crystal	case	functional	remark	result
wurtzite CdSe (P6₃mc) in which 2.78% of the Cd sites hold Al, a dopant density of 4.9×10²⁰ cm⁻³	ordered doping with neutral centers, lattice parameters constrained to undoped r2SCAN+rVV10 values, excluding spin-orbit coupling	HSE06 on r2SCAN geometries	not checked against measurements	Fermi level relative to the conduction band minimum of the undoped host at the same electron concentration with a jellium background 1.124 eV
bare Cu(111) surface	one impact of a neutral 25 eV Cl atom, normal incidence, impact parameters 0.71 and 1.90 Å to two top-layer Cu atoms, slab at 0 K, depth measured from the topmost host atom, positive inward	r2SCAN molecular dynamics	one trajectory, not a mean	net potential-energy increase ΔE_p after 511.8 fs 5.69 eV